DFT results

| crystal | symmetry | functional | calculated band gap [eV] | measured |
|---|---|---|---|---|
| TiS3 (titanium trisulfide) | P2_1/m, #11 | PBEsol+DMFT | 0.3 | band gap = 1.3 eV |